3C-gallium phosphide, Si–vacancy complex (Si_Ga–V_Ga), charge state -2 by DFT-r2SCAN → q_Bader(P) for one atom 1.1 Å from the defect center -0.96 e, average partial charge from Bader analysis of 2 phosphorus atoms 2.9 Å away from the defect center -0.67 e, average partial charge from Bader analysis of 2 phosphorus atoms 3.0 Å away from the defect center -1.03 e, average partial charge from Bader analysis of 2 gallium atoms 3.2 Å away from the defect center 0.78 e, average partial charge from Bader analysis of 2 gallium atoms 3.3 Å away from the defect center 0.77 e, q_Bader(P) for one atom 3.8 Å from the defect center -0.68 e